- the gas-phase reaction CH3CH2CH2N(CH3)CH3 → CH3CH2CH2 + N(CH3)2: CCSD(T)//PBE0-D3(BJ) (remark: not checked against measurements) reaction enthalpy Δ<sub>r</sub>H at T = 298 K 328.6 kJ mol⁻¹
- the gas-phase reaction RuCl3 → RuCl2 + Cl: ωB97M-V//PBE0-D3(BJ) (remark: not checked against measurements; spin-orbit coupling is treated only roughly) reaction enthalpy Δ<sub>r</sub>H at T = 298 K 228.7 kJ mol⁻¹
- gas-phase reaction ZrCl3(NEt2) → ZrHCl3 + EtN=CHMe: CCSD(T)//PBE0-D3(BJ) (remark: not checked against measurements) reaction enthalpy ΔH<sub>r</sub> at T = 298 K 219.9 kJ mol⁻¹
- gas-phase reaction AlH2(nPr) → AlH3 + propene: ωB97M-V//PBE0-D3(BJ) (remark: not checked against measurements) reaction enthalpy ΔH<sub>r</sub> at T = 298 K 111.2 kJ mol⁻¹, reaction Gibbs free energy at 298 K and 1 bar 71 kJ mol⁻¹, reaction Gibbs free energy at 500 K and 1 bar 43 kJ mol⁻¹, reaction Gibbs free energy at 700 K and 1 bar 15 kJ mol⁻¹
- gas-phase reaction GaMe2(NHtBu) → GaMe2(NH2) + Me2C=CH2: ωB97M-V//PBE0-D3(BJ) (remark: not checked against measurements) reaction enthalpy ΔH<sub>r</sub> at T = 298 K 59.3 kJ mol⁻¹, reaction Gibbs free energy at 298 K and 1 bar 3 kJ mol⁻¹, reaction Gibbs free energy at 500 K and 1 bar -36 kJ mol⁻¹, reaction Gibbs free energy at 700 K and 1 bar -75 kJ mol⁻¹
- gas-phase reaction Mo(NEt2)6 + NH3 → Mo(NH2)(NEt2)5 + HNEt2: PBE0-D3(BJ) (remark: not checked against measurements; a species has a lower, rearranged form) reaction enthalpy ΔH<sub>r</sub> at T = 298 K -16.1 kJ mol⁻¹, entropy of reaction, ΔS<sub>rxn</sub> (T = 298 K, P = 1 bar) 60 J/(mol K)
- silylation channel of the gas-phase MoOCl<sub>4</sub> + SiH<sub>2</sub>Cl<sub>2</sub> reaction leading to MoO(SiHCl<sub>2</sub>)Cl<sub>3</sub> + HCl: ωB97M-V//ωB97X-D3(BJ) (remark: not checked against measurements) enthalpy change of the reaction at 298 K 12.7 kJ mol⁻¹, free enthalpy of reaction Δ<sub>r</sub>G at 100 °C and 1 bar 16.6 kJ mol⁻¹, free enthalpy of reaction Δ<sub>r</sub>G at 200 °C and 1 bar 18.2 kJ mol⁻¹, free enthalpy of reaction Δ<sub>r</sub>G at 300 °C and 1 bar 19.8 kJ mol⁻¹, free enthalpy of reaction Δ<sub>r</sub>G at 400 °C and 1 bar 21.4 kJ mol⁻¹
- the gas-phase reaction Y(iPr-fmd)3 + NH3 → Y(NH2)(iPr-fmd)2 + HiPr-fmd, iPr-fmd: N,N'-diisopropylformamidinato: r2SCAN-D4//PBE0-D3(BJ) (remark: not checked against measurements) reaction enthalpy ΔH<sub>r</sub> at T = 298 K 117.9 kJ mol⁻¹
- gas-phase reaction Si(CH3)3(OC(CF3)(CHC(CF3)(O))) → Si(CH3)2(OC(CF3)(CHC(CF3)(O))) + CH3: rev-vdW-DF2//PBE0-D3(BJ) reaction enthalpy Δ<sub>r</sub>H at T = 298 K 146.7 kJ mol⁻¹
- gas-phase reaction ZnMe2 + NH3 → ZnMe(NH2) + CH4: CCSD(T)//PBE0-D3(BJ) (remark: not checked against measurements) reaction enthalpy ΔH<sub>r</sub> at T = 298 K -37.1 kJ mol⁻¹
- gas-phase reaction Si(CH3)2(N(CH3)2)2 + Si(OH)(CH3)(OSiH3)2 → Si(CH3)(OSiH3)2(OSi(CH3)2(N(CH3)2)) + HN(CH3)2, second reactant: a molecular model of a silanol beside a methyl; surface modeled: a low-k organosilicate: ωB97M-V//ωB97X-D3(BJ) (remark: not checked against measurements) enthalpy change of the reaction at 298 K -82.4 kJ mol⁻¹, free enthalpy of reaction Δ<sub>r</sub>G at 100 °C and 1 bar -64.6 kJ mol⁻¹, free enthalpy of reaction Δ<sub>r</sub>G at 200 °C and 1 bar -60.6 kJ mol⁻¹, free enthalpy of reaction Δ<sub>r</sub>G at 300 °C and 1 bar -56.6 kJ mol⁻¹, free enthalpy of reaction Δ<sub>r</sub>G at 400 °C and 1 bar -52.7 kJ mol⁻¹
- gas-phase reaction BH2(NHMe) → BH + MeNH2: PBE0-D3(BJ) (remark: not checked against measurements) reaction enthalpy ΔH<sub>r</sub> at T = 298 K 527.2 kJ mol⁻¹, entropy of reaction, ΔS<sub>rxn</sub> (T = 298 K, P = 1 bar) 144 J/(mol K)
- gas-phase silyl group transfer between AlCl3 and SiH2Cl2 producing Al(SiHCl2)Cl2 and HCl: ωB97M-V//ωB97X-D3(BJ) (remark: not checked against measurements) enthalpy change of the reaction at 298 K 152.8 kJ mol⁻¹, free enthalpy of reaction Δ<sub>r</sub>G at 100 °C and 1 bar 150.9 kJ mol⁻¹, free enthalpy of reaction Δ<sub>r</sub>G at 200 °C and 1 bar 151.3 kJ mol⁻¹, free enthalpy of reaction Δ<sub>r</sub>G at 300 °C and 1 bar 151.7 kJ mol⁻¹, free enthalpy of reaction Δ<sub>r</sub>G at 400 °C and 1 bar 152.2 kJ mol⁻¹
- the gas-phase reaction SiHCl3 + HF → SiFCl3 + H2: PBE0-D3(BJ) reaction enthalpy ΔH<sub>r</sub> at T = 298 K -114.9 kJ mol⁻¹, entropy of reaction, ΔS<sub>rxn</sub> (T = 298 K, P = 1 bar) -26 J/(mol K)
- gas-phase reaction Al(N(CH3)2)2(EtCp) → Al(cyclo[C(CH2CH2)CHCHCHCH])(N(CH3)2) + HN(CH3)2: CCSD(T)//PBE0-D3(BJ) (remark: not checked against measurements) reaction enthalpy Δ<sub>r</sub>H at T = 298 K 139.4 kJ mol⁻¹
- gas-phase reaction Hf(NMe2)(OMe)3 → HfH(OMe)3 + MeN=CH2: r2SCAN-D4//PBE0-D3(BJ) (remark: not checked against measurements) reaction enthalpy ΔH<sub>r</sub> at T = 298 K 189.1 kJ mol⁻¹